First-principles data

According to GGA-PBE, trigonal Nb2C in P-3m1 (-0.5% biaxial strain in the (0001) plane) has a lowest zone-centre optic mode frequency (negative when imaginary) of 148.6 cm-1.

According to GGA-PBEsol, rhombohedral MnSnO3 in R3c has a lowest zone-centre optic mode frequency (negative when imaginary) of 113.2 cm-1.

According to vdW-DF-cx, WO3 in Pm-3m (-4.5% uniaxial strain along [001]) has a lowest zone-centre optic mode frequency (negative when imaginary) of -349.3 cm-1.

At the GGA-PBE level, trigonal CdZrCSe in P3m1 shows a lowest zone-centre optic mode frequency (negative when imaginary) of 71.97 cm-1.

At the PET-OMat-S (machine-learned potential) level, trigonal CoNiCu in P3m1 shows a lowest zone-centre optic mode frequency (negative when imaginary) of 108.1 cm-1.

According to PET-MAD-S 1.6+D3(BJ) (machine-learned potential), InAl2As3 in I-4m2 (on the lattice of InAl2Sb3) has a lowest zone-centre optic mode frequency (negative when imaginary) of 76.15 cm-1.

According to MACE-MPA-0 (machine-learned potential), tetragonal SrAl2TiO6 in P4/mmm has a lowest zone-centre optic mode frequency (negative when imaginary) of -314.6 cm-1.

At the PET-OMat-S (machine-learned potential) level, cubic RbNb2O6 in Fd-3m shows a lowest zone-centre optic mode frequency (negative when imaginary) of -66.39 cm-1.

According to GGA-PBE, trigonal BeCd2Se2Te in P3m1 has a lowest zone-centre optic mode frequency (negative when imaginary) of 30.91 cm-1.

At the GGA-PBEsol level, orthorhombic TiTa in Cmmm (-0.8% uniaxial strain along [100]) shows a lowest zone-centre optic mode frequency (negative when imaginary) of 20.63 cm-1.

According to GGA-PBEsol, K2BiNbO6 in Pmm2 has a lowest zone-centre optic mode frequency (negative when imaginary) of -169.4 cm-1.

At the GGA-PBEsol level, rhombohedral Sc2O3 in R-3c (on the lattice of Ga2O3) shows a lowest zone-centre optic mode frequency (negative when imaginary) of 197.9 cm-1, a relative permittivity ε_r (electronic contribution, averaged over directions) of 4.889, a directionally averaged long-wavelength refractive index of 2.211 and an optical birefringence (extraordinary minus ordinary) of -0.090. In the lab, unstrained Sc2O3 (Ia-3) shows an electronic permittivity of 3.96 (square of refractive index). In the lab, unstrained Sc2O3 (phase not stated) shows a refractive index of 1.994 (at 589 nm, only one index listed).

At the MACE-MPA-0 (machine-learned potential) level, cubic Sr2HgOsO6 in Fm-3m shows a lowest zone-centre optic mode frequency (negative when imaginary) of -213.8 cm-1.

At the GGA-PBE level, monoclinic ordered TiSi0.5Ge0.5 in C2/m (-1% biaxial strain in the (001) plane) shows a lowest zone-centre optic mode frequency (negative when imaginary) of 49.61 cm-1.

At the MACE-MPA-0 (machine-learned potential) level, tetragonal Ba2TiSnO6 in P4/mmm shows a lowest zone-centre optic mode frequency (negative when imaginary) of -261.1 cm-1.

According to r²SCAN+D3(BJ), trigonal W2MoS6 in P3m1 (-1.5% biaxial strain in the (0001) plane) has a lowest zone-centre optic mode frequency (negative when imaginary) of 21.61 cm-1.